Simulation summary

Within rev-vdW-DF2, CGa$_2$Ti$_6$ in P4/mmm is found to have a density of states within about 0.2 eV of the Fermi level of 1.045 states/eV per atom.